Task: estimate the BLYP result for a (110)-oriented surface of MgLiBi [F-43m, #216] (thickness t = 4.6 Å) (remark: doubtful: the cells may differ in a second way, such as a distortion that only some of them made, so their differences needn't come from the stated change).
Answer: electron affinity 2.43 eV

Q: What does DFT-PBE give for the (11-20) surface of SrMg2N2 [P-3m1] (5.5 Å film)?
A: The electron affinity is 3.19 eV.

Task: estimate the DFT-r2SCAN result for a (100)-oriented surface of SiSn [Pmm2, #25] (10.7 Å layer with hydrogen surface passivation).
Answer: electron affinity 3.56 eV

Q: What does DFT-PBE give for a (010)-oriented surface of double perovskite LiLa<sub>2</sub>RuO<sub>6</sub> (thickness t = 11.6 Å) (remark: not the ground state)?
A: The electron affinity is 4.55 eV.

Q: What does HSE06@PBE give for a (001)-oriented surface of MgF<sub>2</sub> [Pa-3, #205] (thickness t = 7.4 Å)?
A: The electron affinity is 2.13 eV.

Q: What does DFT-PBEsol give for a (100)-oriented surface of SnSi<sub>2</sub>Ge<sub>3</sub> [I-4m2, #119] (4.1 Å layer with hydrogen surface passivation)?
A: The electron affinity is 3.29 eV.

Q: What does PBE+D3(BJ) give for a (11-20)-oriented surface of In<sub>2</sub>CTe [R3m, #160] (thickness t = 4.0 Å)?
A: The electron affinity is 3.96 eV.

Q: What does DFT (LDA) give for the (11-20) surface of ScAlN2 [P3m1] (5.0 Å film)?
A: The electron affinity is 2.88 eV.

Q: What does DFT-PBEsol give for a (10-10)-oriented surface of Mg<sub>3</sub>Zn<sub>2</sub>CdO<sub>6</sub> [P31m, #157] (thickness t = 14.9 Å)?
A: The electron affinity is 4.32 eV.

Task: estimate the DFT-PBEsol result for a 2D sheet of TiSSe [P6<sub>3</sub>mc, #186] (number of layers: 1).
Answer: electron affinity 5.76 eV

Q: What does DFT (LDA) give for a 2D sheet of HfSn<sub>2</sub>Se<sub>6</sub>?
A: The electron affinity is 5.82 eV.

Q: What does DFT-PBE give for a (10-10)-oriented surface of wurtzite InP [P6<sub>3</sub>mc, #186] (thickness t = 10.9 Å)?
A: The electron affinity is 4.20 eV.
As measured, InP (F-43m) has an electron affinity of 4.4 eV (300 K).